First-principles data

Calculations on the point defect Nb_Hf in Ba3Hf2ZrO9 (space group #164) (1 in every 6 substituted) with BEEF-vdW yield a net spin moment of the cell of 0.999 μB and a largest spin moment on one atom of 0.502 μB. Calculations on the point defect Br_C in 3C-SiC (doped with 6.25% bromine) with r²SCAN (remark: doubtful) yield a net spin moment of the cell of 0.218 μB and a largest spin moment on one atom of 0.003 μB. Calculations on a neutral C vacancy (site 6 of 8) in Ti3Si5C8 (space group Pm) (32-atom cell) with r²SCAN+D3(BJ)-ATM (remark: doubtful: the moment doesn't fit the electron count, so bands are partly filled on this k-mesh) yield a net spin moment of the cell of 1.25 μB and a largest spin moment on one atom of 0.208 μB. With r²SCAN, we obtain for the point defect Cl_O (site 3 of 6) in Ca7CuPt2O12 (space group #5) (1 in every 24 substituted) a net spin moment of the cell of 1 μB and a largest spin moment on one atom of 0.624 μB. Calculations on the point defect N_O (site 4 of 4) in MgO8Cl2 (space group #14) (1 in every 32 substituted) with r²SCAN yield a net spin moment of the cell of 1 μB and a largest spin moment on one atom of 0.516 μB. With PBEsol+SOC, we obtain for the point defect Mn_Sb (site 4 of 4) in Sb4Te3 (space group #166) (doped with 12.5% manganese) (remark: doubtful: the moment doesn't fit the electron count, so bands are partly filled on this k-mesh) a net spin moment of the cell of 4.39 μB, a largest spin moment on one atom of 3.975 μB and a largest orbital moment on one atom, in size of 0.049 μB. Calculations on the point defect B_Ge in Ba2GeP2 (space group #14) (1 in every 8 substituted) with r²SCAN yield a net spin moment of the cell of 1 μB and a largest spin moment on one atom of 0.087 μB. With r²SCAN, we obtain for a neutral Sr vacancy (site 2 of 2) in Sr3Al2MoO9 (space group P-3m1) (45-atom cell) a net spin moment of the cell of 2 μB and a largest spin moment on one atom of 0.326 μB. Calculations on the neutral point defect Ge_Co (next to 7 Co and 6 Ge) in Co5Ge3 (space group #65) (supercell size: 32 atoms) with PBEsol (remark: doubtful) yield a net spin moment of the cell of 0.578 μB. Calculations on a neutral F vacancy (site 3 of 3) in PdAg2F5 (space group P-1) (32-atom cell) with mBEEF yield a net spin moment of the cell of 1 μB and a largest spin moment on one atom of 0.643 μB. With r²SCAN, we obtain for a neutral Sr vacancy (site 2 of 2) in Sr5Cu2O8 (space group I4/mmm) (45-atom cell) a net spin moment of the cell of 1.966 μB and a largest spin moment on one atom of 0.230 μB. Calculations on the point defect N_S in KGdS2 (space group #166) (doped with 12.5% nitrogen) with PBEsol+SOC (remark: doubtful) yield a net spin moment of the cell of 26.83 μB, a largest spin moment on one atom of 6.732 μB and a largest orbital moment on one atom, in size of 0.027 μB. With SCAN, we obtain for the neutral point defect v_Cd (next to 4 Te) in Cd6STe5 (space group #21) (supercell size: 24 atoms) (remark: doubtful: the moment doesn't fit the electron count, so bands are partly filled on this k-mesh) a net spin moment of the cell of 1.222 μB and a largest spin moment on one atom of 0.159 μB. With r²SCAN, we obtain for the point defect Si_P in KMoPO5Cl (space group #129) (1 in every 4 substituted) a net spin moment of the cell of 3 μB. With WC, we obtain for the point defect Sn_V in Ca3V2O8 (space group #12) (1 in every 8 substituted) a net spin moment of the cell of 1 μB and a largest spin moment on one atom of 0.740 μB. With PBEsol, we obtain for the point defect Sb_S (site 5 of 5) in ordered Mg0.375Zn0.625S0.625Te0.375 (space group #156) (1 in every 15 substituted) (remark: doubtful) a net spin moment of the cell of 0.302 μB and a largest spin moment on one atom of 0.048 μB. Calculations on the point defect Cd_Ga (site 2 of 3) in AgInGa4Te8 (space group #5) (doped with 12.5% cadmium) with r²SCAN (remark: doubtful: the moment doesn't fit the electron count, so bands are partly filled on this k-mesh) yield a net spin moment of the cell of 0.827 μB and a largest spin moment on one atom of 0.085 μB. Calculations on the point defect Ni_Li (site 2 of 2) in Li2CoSnS4 (space group #7) (1 in every 8 substituted) with r²SCAN+rVV10 yield a net spin moment of the cell of 13 μB and a largest spin moment on one atom of 2.396 μB. With r²SCAN+rVV10, we obtain for Be substituting for Si in beta-cristobalite SiO2 (space group I-42d) (1 in 16) a net spin moment of the cell of 2 μB and a largest spin moment on one atom of 0.385 μB. With PBEsol, we obtain for a neutral He interstitial in TiNi7 (space group P-6m2) (24-atom cell) (remark: doubtful) a net spin moment of the cell of 2.798 μB. With MS0, we obtain for the point defect Te_I in NaH4O2I (space group #2) (1 in every 6 substituted) a net spin moment of the cell of 1 μB and a largest spin moment on one atom of 0.432 μB. Calculations on the point defect In_Cd (next to 3 S and 1 Se) in Cd6S4SeTe (space group #146) (1 in every 12 substituted) with LDA (remark: doubtful: the moment doesn't fit the electron count, so bands are partly filled on this k-mesh) yield a net spin moment of the cell of 0.782 μB and a largest spin moment on one atom of 0.176 μB. Calculations on the neutral point defect v_Co in CoTeBr (space group #8) (supercell size: 36 atoms) with rVV10 (remark: doubtful: it relaxed to a cell whose proportions differ from the given one's by over 8%) yield a net spin moment of the cell of 1 μB and a largest spin moment on one atom of 0.239 μB. Calculations on the point defect Mn_Ge (site 5 of 7) in Ge7C (space group #44) (1 in every 28 substituted) with TASK (remark: doubtful: the moment doesn't fit the electron count, so bands are partly filled on this k-mesh) yield a net spin moment of the cell of 3.656 μB and a largest spin moment on one atom of 3.774 μB.